Simulation summary

Ir_Zn in wurtzite ZnO (charge +1, spin 1, about Cs symmetry, nucleus: Zn with 4 O at 1.96 to 1.99 Å, 3.19 Å from the atom with the most spin, mean of 2 alike) was studied in HSE06 (remark: the isotropic part lacks core polarization), where its ⁶⁷Zn isotropic hyperfine interaction A_iso equals -2.41 MHz and its Zn-67 anisotropic HFCC A_dip (A∥ = A_iso + 2A_dip) equals -0.36 MHz.